Simulation summary

PBEsol on rescaled r2SCAN geometries (VASP) predicts that In on Si's site at the extrinsic stacking fault on (111) in Si [Fd-3m] (charge 0, with its carrier, as in a heavily doped crystal) (remark: not checked against measurements) has a segregation energy (on the site nearest the fault plane, negative if bound) of -0.085 eV and a segregation energy (on the lowest site near the fault, negative if bound) of -0.114 eV. r2SCAN+rVV10 predicts that SiH2(NMe2)2 adsorbed on bare Ir(111) (coverage 0.98 per nm², reacted: split into SiC4H12N2 (on Ir) and 2 × H (on Ir), 2 Si-H bonds opened) (remark: this method missed its lab check; other products may be lower) has a reactive adsorption energy from the gas (negative if exothermic) of -4.29 eV. rev-vdW-DF2//r2SCAN+rVV10 predicts that SiMe3(OMe) adsorbed on fluorinated monoclinic HfO2(-111), with 18.3 F per nm² (coverage 0.76 per nm², intact) (remark: not checked against measurements; the surface is metastable, as it has a lower form; a bond of the surface opens) has an adsorption energy (negative if bound) of -1.09 eV. ωB97M-V//ωB97X-D3(BJ) predicts that gaseous TaEt (name: ethyltantalum) has an electronic energy of the quintet relative to the triplet of 0.51 eV. PBE0-D3(BJ) gives the gas-phase reaction B(OEt)3 + H2O → B(OH)(OEt)2 + EtOH (remark: not checked against measurements; the barrier from the reactants' complex may be much higher) an activation enthalpy at 298 K (one step, from separated reactants) of 84.5 kJ/mol and an activation entropy at 298 K and 1 bar (one step, from separated reactants) of -153 J/(mol K). r2SCAN+rVV10 predicts that one Ir adatom on free-standing monolayer 1H-MoS$_{2}$ with a 21.8° pentagon-heptagon tilt boundary containing S-S bonds (remark: not checked against measurements; the path didn't fully converge; assumes that the spin changes freely; leaving the opening costs more) has a barrier to pass through the sheet from its deepest site of 2.05 eV. RPBE//rev-vdW-DF2 gives the reaction RuO4(g) + 4 CH3CH(CH3)OH(g) → Ru(s) + 4 CH3C(CH3)O(g) + 4 H2O(g) (remark: this method missed its lab check, putting depositions too far uphill) an electronic reaction energy of -3.63 eV, a reaction free energy with each gas at 1 bar (200 °C) of -6.43 eV, a reaction free energy with each gas at 1 bar (300 °C) of -6.96 eV and a reaction free energy with each gas at 1 bar (400 °C) of -7.50 eV. RPBE ΔSCF on r2SCAN+rVV10 geometries gives a Hf atom (bonded to 4 N, and to 2 Al of the surface) of intact adsorbed Hf(NMe2)4 on adsorbate-free Al(111) (coverage 0.91 per nm²) (remark: not checked against measurements; less sure for a transition metal in a compound) a core-level Hf 4f7/2 binding-energy shift (relative to Hf bonded to 4 N in gaseous Hf(NMe2)4, after adding the adsorbate-free surface's work function) of -0.37 eV.